Fe2InTaO6 [R3]
functional: PET-OMat-S (machine-learned potential)
isotropic shear modulus μ (Hill approximation): 51.48 GPa
Hill-averaged Young's modulus: 139.3 GPa
elastic constant C11: 247.6 GPa
elastic constant C12: 136.6 GPa
elastic constant C13: 114.6 GPa
elastic constant C33: 208.0 GPa

Ba2RuN2 [I4/mmm, #139]
functional: PBEsol
isotropic shear modulus μ (Hill approximation): 25.26 GPa
Hill-averaged Young's modulus: 66.85 GPa
elastic constant C11: 95.25 GPa
elastic constant C12: 50.11 GPa
elastic constant C13: 40.69 GPa
elastic constant C33: 114.5 GPa

GeBiSe [C2/m, #12]
functional: PET-MAD-S 1.6+D3(BJ) (machine-learned potential)
isotropic shear modulus μ (Hill approximation): 9.28 GPa
Hill-averaged Young's modulus: 24.24 GPa
ν_H: 0.305

HgAlSbSe [R3m, #160]
functional: r2SCAN
isotropic shear modulus μ (Hill approximation): 23.33 GPa
Hill-averaged Young's modulus: 60.65 GPa
elastic constant C11: 82.50 GPa
elastic constant C12: 32.05 GPa
elastic constant C13: 31.45 GPa
elastic constant C33: 100.8 GPa

NiZn7 [Fm-3m, #225]
functional: SevenNet-0 (machine-learned potential)
isotropic shear modulus μ (Hill approximation): 9.29 GPa
Hill-averaged Young's modulus: 27.03 GPa
elastic constant C11: 117.5 GPa
elastic constant C12: 90.65 GPa
elastic constant C44: 7.22 GPa
ν_H: 0.455

Ta8W [I4/mmm, #139]
functional: EAM (force field)
isotropic shear modulus μ (Hill approximation): 73.67 GPa
Hill-averaged Young's modulus: 197.0 GPa
elastic constant C11: 277.4 GPa
elastic constant C12: 166.1 GPa
elastic constant C13: 165.1 GPa
elastic constant C33: 268.4 GPa

Ba4SnCl10 [I4/m]
functional: PET-MAD-S 1.6 (machine-learned potential)
isotropic shear modulus μ (Hill approximation): 12.08 GPa
Hill-averaged Young's modulus: 32.44 GPa
elastic constant C11: 55.82 GPa
elastic constant C12: 25.08 GPa
elastic constant C13: 22.27 GPa
elastic constant C33: 59.07 GPa

Sc2InSbO6 [R3, #146], with the lattice vectors of Sc2BiSbO6
functional: SevenNet-0 (machine-learned potential)
isotropic shear modulus μ (Hill approximation): 31.85 GPa
Hill-averaged Young's modulus: 76.16 GPa
elastic constant C11: 117.4 GPa
elastic constant C12: 46.50 GPa
elastic constant C13: -0.04 GPa
elastic constant C33: 73.77 GPa

Ni2AuCuN [P4/mmm, #123]
functional: PET-OMat-S (machine-learned potential)
isotropic shear modulus μ (Hill approximation): 62.93 GPa
Hill-averaged Young's modulus: 169.5 GPa
elastic constant C11: 302.8 GPa
elastic constant C12: 156.7 GPa
elastic constant C13: 125.6 GPa
elastic constant C33: 253.9 GPa

TaW7 [Immm, #71]
functional: EAM (force field)
isotropic shear modulus μ (Hill approximation): 144.0 GPa
Hill-averaged Young's modulus: 371.2 GPa
ν_H: 0.288
aggregate compressional wave velocity V_P: 5.054 km s⁻¹
v_t (polycrystal): 2.756 km s⁻¹
Debye temperature derived from elastic moduli: 362.7 K

La2Ir3PdSi4 [P-4m2, #115]
functional: SevenNet-0 (machine-learned potential)
isotropic shear modulus μ (Hill approximation): 28.21 GPa
Hill-averaged Young's modulus: 79.50 GPa
elastic constant C11: 179.0 GPa
elastic constant C12: 111.7 GPa
elastic constant C13: 134.9 GPa
elastic constant C33: 209.7 GPa

4H-elemental silicon
functional: GFN1-xTB (tight binding)
isotropic shear modulus μ (Hill approximation): 45.52 GPa
Hill-averaged Young's modulus: 115.6 GPa
elastic constant C11: 150.2 GPa
elastic constant C12: 55.88 GPa
elastic constant C13: 43.34 GPa
elastic constant C33: 166.4 GPa
expt.: Si (Fd-3m): shear modulus = 64 GPa (300 K), Young's modulus = 161 GPa (polycrystal, polysilicon)

MnCo7 [P-6m2, #187]
functional: PBEsol
remark: doubtful
isotropic shear modulus μ (Hill approximation): 128.8 GPa
Hill-averaged Young's modulus: 325.1 GPa
elastic constant C11: 409.1 GPa
elastic constant C12: 158.0 GPa
elastic constant C13: 115.0 GPa
elastic constant C33: 451.4 GPa

Sr2Au2Bi [P4/mbm]
functional: MACE-MPA-0 (machine-learned potential)
isotropic shear modulus μ (Hill approximation): 16.28 GPa
Hill-averaged Young's modulus: 42.81 GPa
E − E(Cmmm): 26.62 meV atom⁻¹
ν_H: 0.315
aggregate compressional wave velocity V_P: 2.626 km s⁻¹
v_t (polycrystal): 1.366 km s⁻¹

Cd3Be3Se2Te4 [Cm, #8]
functional: MACE-MPA-0 (machine-learned potential)
isotropic shear modulus μ (Hill approximation): 22.58 GPa
Hill-averaged Young's modulus: 58.96 GPa
ν_H: 0.306
aggregate compressional wave velocity V_P: 3.912 km s⁻¹
v_t (polycrystal): 2.070 km s⁻¹
Debye temperature derived from elastic moduli: 229.3 K

La2RhIn4Pb2 [I4/mmm]
functional: MACE-MPA-0 (machine-learned potential)
isotropic shear modulus μ (Hill approximation): 28.91 GPa
Hill-averaged Young's modulus: 74.86 GPa
elastic constant C11: 102.7 GPa
elastic constant C12: 40.53 GPa
elastic constant C13: 38.28 GPa
elastic constant C33: 108.2 GPa